Simulation summary

Calculations on Cu2 Ga2 Sc3 (Immm) with r2SCAN yield a Fermi-level DOS projected onto Sc 3d orbitals (per eV per Sc atom) of 0.86, a Fermi-level DOS projected onto Cu 3d orbitals (per eV per Cu atom) of 0.093, a Fermi-level DOS projected onto Ga 4s orbitals (per eV per Ga atom) of 0.014 and a Fermi-level DOS projected onto Ga 4p orbitals (per eV per Ga atom) of 0.32. With r²SCAN+U, we obtain for Li2CoSi2O6 (Fdd2) a V/N of 11 Å³/atom. With r2SCAN, we obtain for Ca1 Cu1 Mg2 (P4/nmm) an average QTAIM atomic volume of Ca of 15.9 Å^3, an average QTAIM atomic volume of Mg of 18.3 Å^3 and an average QTAIM atomic volume of Cu of 40.7 Å^3. Calculations on As2 Ca1 Cu1 O7 (P2₁/c) with r²SCAN+U yield a highest spin moment in any atom-centred sphere of 0.74 μB and a stabilization energy of the best altermagnetic state over the best competing magnetic state of -2.7 meV per magnetic atom.